crystal & symmetry & case & functional & remark & dislocation binding energy with the Fermi level at the middle of the band gap, positive if attractive, defect charge -1 in the bulk and 0 at the dislocation core [eV] & binding energy to the dislocation in charge state +1 (positive = attractive) [eV] & binding energy to the dislocation in charge state 0 (positive = attractive) [eV] \\
\hline
hexagonal CSi & P6$_3$mc & Ni on Si's site at the C core of the Frank partial of vacancy type, 4H, 1/4[0001] Burgers vector, ⟨11-20⟩ line, (0001) fault, lowest core configuration found, one defect per 12.3 Å of dislocation line & HSE06 on r2SCAN geometries & the same calculation in r2SCAN missed its lab check in Si; the core shifts or is rebuilt, so it depends on the defects' spacing; an electronic state is unsure & 1.77 & 3.20 & 2.53 \\